crystal	case	theory	remark	reaction energy for cluster(N) → cluster(N−1) + isolated adatom, all adsorbed [eV]
3-atom Ta cluster on bare β-Si₃N₄(0001)	most favorable adsorption geometry found, cluster unreacted with the surface	rev-vdW-DF2	the same calculation in r2SCAN+rVV10 missed its lab check; an atom lies within the surface; the intact adatom is only metastable; rests on an intact structure that is metastable against reacting with the surface; the surface is metastable, as it has a lower form	-0.59
Mn_3 cluster on the clean GaAs(110) surface	most favorable adsorption geometry found, cluster unreacted with the surface	GGA-PBEsol	the same calculation in r2SCAN+rVV10 missed its lab check; an atom lies within the surface; includes a change of depth between the clusters; rests on an intact structure that is metastable against reacting with the surface	0.46